Calculated properties

| formula | symmetry | functional | remark | result |
|---|---|---|---|---|
| PbCdS2 | P-6m2 | PBE+D3(BJ) | - | cell volume per atom 31.1 Å³/atom |
| TaNbP2 | Imm2 | DFT-PBEsol | without LO-TO splitting | highest Γ-point phonon frequency 405 cm⁻¹ |